Calculated properties

gas-phase reaction AlMe2(StBu) → AlMe2(SH) + Me2C=CH2 | r²SCAN-D4//PBE0-D3(BJ) (remark: not checked against measurements) | activation enthalpy at 298 K (one step): 196.9 kJ/mol
a regular O atom near the interface of amorphous HfO2 on amorphous InGaZn4O7, 3.1 Å into the amorphous HfO2 from interface 2, total charge +1, reaction: O-H → H on another O, sought towards the channel's middle | r²SCAN + harmonic transition-state theory (remark: one path at one site in one model; the products have a lower arrangement; only H's modes are counted, with one too many at the saddle; no tunnelling; not checked against measurements) | kinetic isotope effect on the reverse rate, hydrogen over deuterium (at 125 °C): 2.3 | kinetic isotope effect on the reverse rate, hydrogen over deuterium (at 400 °C): 1.5
perovskite-structured SrTiO$_{3}$, (111) film clamped to the lattice of BaSnO3, space group Cc | r²SCAN+rVV10 (remark: not checked against measurements) | share of O in the valence band edge: 0.98 | share of Ti in the conduction band edge: 0.83 | share of O in the conduction band edge: 0.13
chromium–indium neutral-atom pair in isolation, lowest electronic state found, head-on collision, by centre-of-mass energy | scalar-relativistic r²SCAN (remark: not checked against measurements) | distance of closest approach (at 1 eV): 2.095 Å | distance of closest approach (at 3 eV): 1.924 Å | distance of closest approach (at 10 eV): 1.669 Å | distance of closest approach (at 30 eV): 1.401 Å | distance of closest approach (at 100 eV): 1.104 Å | distance of closest approach (at 300 eV): 0.838 Å
cubic boron nitride, diffusion of the In$_{B}$-V$_{B}$ complex, path: the lowest for long-range travel, charge -3 | r2SCAN (remark: a rival form or path lies close; not checked against measurements) | lowest principal value of the saddle's elastic dipole less the ground state's orientation average (positive if it expands the crystal): -11.9 eV | middle principal value of the saddle's elastic dipole less the ground state's orientation average (positive if it expands the crystal): -2.7 eV | highest principal value of the saddle's elastic dipole less the ground state's orientation average (positive if it expands the crystal): 17.5 eV
a-HfO$_{2}$ (6.7 OH/nm²), surface Hf atom (bonded to 7 O; 2.6 Å below the adsorbate-free surface's top heavy atom) beside intact adsorbed Sn(NMe2)4, coverage 0.84 per nm² | PBEsol ΔSCF on r²SCAN+rVV10 geometries (remark: its lab check passed, but had no case like this; one small patch, and a learned potential made the glass; at best metastable, as a reacted form is lower; a bond of the surface opens; less sure for a transition metal in a compound) | core-level Hf 4f7/2 binding-energy shift (relative to the substrate's own line): 0.50 eV
Ge(100)-(2×1) with coadsorbed OH and H (one pair per dimer, all OH along one edge of the dimer row), band of the Ge-O stretch of O bonded to Ge and Hf (mixed with the Hf-O stretch of O bonded to Ge and Hf; motion of the slab's own bonds; the lower in wavenumber of 2 such; one mode per cell) at the reacting site after the step O-H* + Hf(NMe2)4 → O-Hf(NMe2)3* + HNMe2, 1.3 nm² cell | rev-vdW-DF2 (remark: the product may have lower forms) | mean length of the stretching bonds: 1.786 Å
calcium–rhodium neutral-atom pair in isolation, lowest electronic state found, relative to the separate atoms | scalar-relativistic Hartree-Fock (remark: not checked against measurements) | interaction energy (2 Å apart): 2.180 eV
Ru(0001), with a quarter layer of O in hcp hollows (2×2), intact adsorbed Sn(NMe2)4, coverage 0.99 per nm² | r²SCAN on r²SCAN+rVV10 geometries (remark: at best metastable, as a reacted form is lower; a bond of the surface opens) | work function with the adsorbate: 4.34 eV
the aqueous cleavage of the Si-N bond of Si(NH2)2(OH)-NHSiH3 (a cluster model of silicon nitride) by HF with H3O⁺, 3 further explicit waters, etchant at 1 mol/L, its parts already together, associative path | DLPNO-CCSD(T)/CBS//B3LYP-D4 plus ωB97M-V/SMD solvation (remark: this method missed its lab check; in ωB97M-V/SMD it lies below a neighboring minimum, so is no barrier from that side) | Gibbs energy of the second transition state relative to the separated reactants (2 H transfers, 25 °C): -58.0 kJ/mol
gas-phase dissociative ionization e⁻ + P(NMe2)2 → P(NMe2)⁺ + NMe2 + 2 e⁻ | PBE0-D3(BJ)//ωB97X-D3(BJ) (remark: not checked against measurements) | thermochemical threshold energy at 0 K: 9.61 eV
Cl-covered Si0.5Ge0.5(001)-2×1, strained to the lattice of Si (−2.0%), reaction H(g) + Cl* → HCl(g) (abstraction by a radical) at a surface Si atom, 2.36 nm² cell | HSE06-D3(BJ)//r²SCAN+rVV10 (remark: r2SCAN+rVV10 missed its lab check on barriers; one random arrangement of the alloy) | activation barrier (from the adsorbed state): 0.35 eV | transition-state energy (relative to the separated reactants): 0.34 eV | reverse barrier (from the adsorbed products): 0.96 eV | overall barrier (largest rise from any state to a later one, desorption included): 0.35 eV
an isolated pair of neutral Xe and La atoms, lowest electronic state found, spin-unrestricted | scalar-relativistic r²SCAN (remark: spin-contaminated, so the true ground state's may differ) | net number of unpaired spins (0.7 Å apart): 1 | net number of unpaired spins (1.3 Å apart): 1 | net number of unpaired spins (2.4 Å apart): 1 | net number of unpaired spins (2.6 Å apart): 1 | net number of unpaired spins (2.8 Å apart): 1
gas-phase dissociative electron attachment e⁻ + SH(OMe) → SH + OCH3⁻ | CCSD(T)//ωB97X-D3(BJ) (remark: not checked against measurements) | thermochemical threshold energy at 0 K: 0.99 eV
wurtzite Al$_{0.67}$Sc$_{0.33}$N doped with 8.33% Ga on the cation sites, stress-free, one quasi-random Al28Sc16Ga4N48 cell | HSE06 | longitudinal sound speed along c at open circuit: 8.54 km/s
reaction HI* + O* → OH* + I* on δ-Ni2Si(100) | non-spin-polarized r²SCAN+rVV10//rev-vdW-DF2 in VASP (remark: the same calculation in rev-vdW-DF2 missed its lab check; these minima needn't be the lowest) | forward barrier from the local minimum just before the transition state: 0.064 eV | reverse barrier from the local minimum just after the transition state: 1.017 eV